- 4H-SiC (P63mc), Sc on Si's site next to interstitial O, 4H polytype, charge +1, spin 1, on the quasi-cubic site of Si, about C1 symmetry, nucleus: Si with 1 O at 1.68 Å and 3 C at 1.84 to 1.86 Å, 2.63 Å from the atom with the most spin: DFT-HSE06 (remark: the ground state is unsure) net spin on the atom (in its Voronoi cell) 0.013 electrons, net s spin on the atom (in its PAW sphere) 0.004 electrons, net p spin on the atom (in its PAW sphere) 0.009 electrons, net d spin on the atom (in its PAW sphere) 0.004 electrons
- β-Ga2O3 (C2/m), Fe on Ga's site next to Mg on Ga's site, charge +1, spin 3/2, on the Ga site with 6 O at a mean 2.00 Å and the Ga site with 6 O at a mean 2.00 Å, about C1 symmetry, nucleus: Ga with 6 O at 1.92 to 2.12 Å, 3.09 Å from the atom with the most spin: DFT-HSE06 (remark: the ground state is unsure; the isotropic part lacks core polarization) isotropic ⁶⁹Ga hyperfine coupling a 8.23 MHz, axial ⁶⁹Ga hyperfine coupling b (A∥ = a + 2b) 1.03 MHz
- H-terminated Si(110) (one H per surface Si atom), etch step (*Si)(*SiH)Si(OH)2 + H2O(g) + NH3(g) → (*Si)Si(OH)3 + *SiH2 + NH3(g) (H2O breaking the Si-Si chain bond, with NH3 as the proton's relay; once the site has reacted with 1 H2O), lateral cell size: 1.25 nm²: RPBE//r2SCAN+rVV10 (remark: r2SCAN+rVV10 missed its lab check on barriers; a higher saddle may lie on the way; other bonds change too; the saddle covers only a later part of the step; the saddle covers only part of the step) reverse barrier (from an intermediate) 1.25 eV
- (101) surface of α-cristobalite SiO2 with 4.9 Q³ silanols per nm², reaction Ta-O-H* + SiCl4 → Ta-O-SiCl3* + HCl (next cycle's ligand exchange; following O-H* + TaCl5 → O-TaCl4* + HCl and then O-TaCl4* + H2O → O-TaCl3(OH)* + HCl and then O-TaCl3(OH)* + H2O → O-TaCl2(OH)2* + HCl and then O-TaCl2(OH)2* + H2O → O-TaCl(OH)3* + HCl and then O-TaCl(OH)3* + H2O → O-Ta(OH)4* + HCl; the grafted Ta is bonded to one O and one OH of the surface), computational cell spanning 1.63 nm^2: transition-state theory on rev-vdW-DF2//r2SCAN+rVV10 (remark: r2SCAN+rVV10 missed its lab check on barriers) log10 of the rate of crossing the barrier in s⁻¹ (from the gas at 1 Torr, per free site, 100 °C) -0.2, log10 of the rate of crossing the barrier in s⁻¹ (from the gas at 1 Torr, per free site, 200 °C) 0.1, log10 of the rate of crossing the barrier in s⁻¹ (from the gas at 1 Torr, per free site, 300 °C) 0.3, log10 of the rate of crossing the barrier in s⁻¹ (from the gas at 1 Torr, per free site, 400 °C) 0.5, log10 of the rate constant of crossing the barrier in s⁻¹ (from the adsorbed state, 100 °C) 6.3, log10 of the rate constant of crossing the barrier in s⁻¹ (from the adsorbed state, 200 °C) 7.9
- hydrogen-covered (100) face of Si0.5Ge0.5 (2×1 phase, one H bound to each dimer atom), band of the umbrella of CH3 bonded to C (3 modes per cell) at the reacting site after the step Si-H* + Hf(NEtMe)4 → Si-Hf(NEtMe)3* + HNEtMe, slab model with a cell area of 1.2 nm²: r2SCAN+rVV10 (remark: one random arrangement of the alloy; the product may have lower forms) harmonic wavenumber (intensity-weighted mean) 1383 cm-1
- WSe2, lattice Se atom given an initial recoil energy, 2H phase, PKA bonded to 3 W atoms, 150-atom cell at 0 K, r2SCAN+rVV10 lattice constants, PKA launched ~3° off [000-1] and 128° from the vector to a bonded neighbour, aimed 0.2 Å wide of the W atom 4.9 Å in front: r2SCAN molecular dynamics (remark: not checked against measurements; from the kinematics of one head-on collision with a free atom) minimum H ion energy to give the threshold recoil (for any lasting damage) 900 eV, minimum He ion energy to give the threshold recoil (for any lasting damage) 244 eV, minimum B ion energy to give the threshold recoil (for any lasting damage) 106 eV, minimum F ion energy to give the threshold recoil (for any lasting damage) 71.6 eV, minimum Ar ion energy to give the threshold recoil (for any lasting damage) 50.2 eV, minimum As ion energy to give the threshold recoil (for any lasting damage) 44.8 eV
- amorphous In-Ga oxide (In:Ga = 2:1), O atom (bonded to 3 In and 1 Ga; 3.53 Å from the defect) at interstitial H (charge -1; as a hydroxyl; nearest metals Ga at 2.5 Å, In at 2.6 Å, In at 2.7 Å, Ga at 2.8 Å and In at 3.5 Å): DFT-r2SCAN (remark: such values missed their lab check; a learned potential made the glass; it may ionize in a larger cell; metals trap two of the electrons, and in HSE06 such forms are almost never as stable as charge +1) quadrupole coupling C_Q of ¹⁷O 2.55 MHz, field-gradient asymmetry η 0.50
- amorphous In-Zn oxide (In:Zn = 1:2), O atom (bonded to 1 In and 4 Zn; 3.13 Å from the defect) at an O vacancy (charge 0; the missing O was bonded to 2 In and 2 Zn; nearest metals Zn at 1.7 Å, In at 2.1 Å, In at 2.1 Å, Zn at 2.7 Å and Zn at 3.3 Å): DFT-r2SCAN (remark: such values missed their lab check; a learned potential made the glass; it may ionize in a larger cell; the sign means little, as η is near 1) quadrupole coupling C_Q of ¹⁷O -1.69 MHz, field-gradient asymmetry η 0.94
- one Zr atom on free-standing monolayer GaSe with one Se vacancy in the upper face: RPBE on r2SCAN+rVV10 geometries (remark: the same calculation in r2SCAN+rVV10 missed its lab check) energy relative to the free atom (at the transition state for passing through) -2.20 eV, energy relative to an adatom on the pristine sheet (at the transition state for passing through) 2.55 eV
- HfZrO4 (Pc), Cr on Hf's site, polar orthorhombic phase, Hf and Zr in alternate (001) planes, charge +1, spin 1/2, about C1 symmetry, nucleus: Cr with 6 O at 1.61 to 2.13 Å, part of the defect and with the most spin: DFT-HSE06 (remark: transition-metal guests' couplings missed their lab check; may be spin-contaminated; the orbital term is left out, and may be large) principal ⁵³Cr hyperfine value (smallest in size) -3.89 MHz, principal ⁵³Cr hyperfine value (middle in size) 4.83 MHz, principal ⁵³Cr hyperfine value (largest in size) 81.9 MHz, core-polarization part of the isotropic ⁵³Cr hyperfine coupling 68.8 MHz
- amorphous InGaZnO4 with 6.9 OH per nm², band of the O-H stretch of weakly hydrogen-bonded OH bonded to Ga and In (one mode per cell) at the reacting site after the step O-Si(SiCl3)Cl2* + H2O → O-Si(SiCl3)Cl(OH)* + HCl (earlier: Si2Cl6 binds at O-H and loses Cl as HCl; SiCl3 = trichlorosilyl), 1.2 nm² cell: rev-vdW-DF2 (remark: not checked against measurements; one small patch, and a learned potential made the glass; the product may have lower forms) infrared intensity (per cell, field normal to the surface) 26 km/mol
- AlN, Li_Al, M_tot = 1 μ_B at q = -1, M_tot = 0 μ_B at q = -2: HISS (remark: such barriers missed their lab check, and real ones can be far lower) Marcus capture barrier (hole capture at charge -2) 0.42 eV